Compound & Space group & System & Method & Remark & Result & measured \\
\hline
Zn₁₆CuLi₁₂Sb₄S₃₂ & P2 & no spin & r2SCAN meta-GGA & - & crystal density 3.41 g cm⁻³; crystal binding energy relative to isolated atoms 3.24 eV atom⁻¹; density of states at the Fermi energy 0.098 per eV per atom & - \\
Al₂CdSiP₄ (010) & Pc & - & r²SCAN+rVV10 & - & E_surf 0.84 J/m^2 & - \\
Fe₄MgLiAs₄ & P4mm & - & r2SCAN meta-GGA & - & calculated energy band gap 0.00 eV & - \\
Na₁₀H(CH₃)(CN₂)₄ & P-1 & - & G0W0 with the Bethe-Salpeter equation (from r²SCAN) & - & calculated G0W0+BSE optical gap 5.12 eV; lowest direct excitonic transition energy from G₀W₀ and the Bethe–Salpeter equation 5.12 eV; calculated electron–hole binding energy counted in the optical gap E_opt 1.34 eV & - \\
AcNbO4 & I41/a & - & r2SCAN meta-GGA & without LO-TO splitting & highest optical phonon frequency at Γ 814 cm⁻¹ & - \\
La5RhSn4 & Cmcm & - & r2SCAN meta-GGA & - & bulk elastic modulus 59 GPa & - \\
Ga₄Nb₂₀As₈O & Cm & no spin & r2SCAN meta-GGA & - & crystal density 8.44 g cm⁻³; crystal binding energy relative to isolated atoms 5.65 eV atom⁻¹; density of states at the Fermi energy 0.447 per eV per atom & - \\
BOI & Pnma & - & an optimally tuned hybrid (PBE-based, with a spin-orbit correction) & - & calculated Eg^dir − Eg (optimally tuned hybrid) 0.15 eV & - \\
ordered AgSe₀.₅S₀.₅ & I-42d & - & r2SCAN meta-GGA & - & ΔEf 0.10 eV atom⁻¹ & - \\
ordered Cu₃Te₁.₅S₀.₅ & R3c & - & r²SCAN+rVV10 & - & bulk elastic modulus 81 GPa & - \\
SiO₂ & Cmc2₁ & - & r²SCAN+rVV10 & - & ΔEf -3.02 eV atom⁻¹ & SiO2 (amorphous, vitreous): formation enthalpy -903.49 kJ/mol, or -3.1213 eV/atom (298 K) \\
CuBO2 & I-42d & (103) surface & r²SCAN+U & - & E_surf 0.66 J/m^2 & - \\
AlCoFeSi & F-43m & - & r2SCAN meta-GGA & - & bulk elastic modulus 215 GPa & - \\
PbO2 & P2/m & - & a learned potential, Reuss's bound at 300 K, on a structure that the potential relaxed and DFT didn't & - & bulk modulus in the Reuss approximation at 300 K computed with a machine-learned force field 37.5 GPa & PbO2 (III): bulk modulus 223 GPa \\
CuZrGe₂ (113) & P4/nmm & - & r2SCAN meta-GGA & - & work function 4.10 eV & - \\
Mo₁₅CdMg₈O₃₂ & Cm & - & r²SCAN+U & - & average volume per atom 12.1 Å^3/atom & - \\